Ba4N2HCl (R-3m)
functional: PET-MAD-S 1.6 (machine-learned potential)
K0: 38 GPa

Mo2ZrN3 (R32)
functional: PBEsol
K0: 331 GPa

V2NbC2 (R-3m)
functional: PET-MAD-S 1.6 (machine-learned potential)
K0: 212 GPa

WMo2Al (P42/mmc)
functional: EAM (force field)
K0: 243 GPa

Rb2PdF2IBr (Pm)
functional: PBEsol
K0: 13 GPa

Sc3Mg5 (I4/mmm)
functional: PBEsol
K0: 48 GPa

Ga4InAlPAs5 (Pmm2)
functional: GFN1-xTB (tight binding)
K0: 62 GPa

HfTa2W3 (P-3m1)
functional: PBEsol
K0: 235 GPa

ordered GeSSe0.5Te0.5 (P3m1)
functional: r2SCAN+rVV10
K0: 38 GPa

RbPtO6Br (P312)
functional: SevenNet-0 (machine-learned potential)
K0: 52 GPa

RuNb2 (I4/mmm)
functional: PET-MAD-S 1.6 (machine-learned potential)
K0: 178 GPa

Al2Se2S (Cm)
functional: MACE-MPA-0+D3(BJ) (machine-learned potential)
K0: 40 GPa

RhLiCs2Cl6 (P-3m1)
functional: PET-OMAD-S (machine-learned potential)
K0: 13 GPa

ZnPdYGe2 (I-4m2)
functional: PBEsol
K0: 111 GPa

InGa2Te2 (R3m)
functional: PBEsol
K0: 42 GPa

Ta2W4Ti (R-3m)
functional: PBEsol
K0: 254 GPa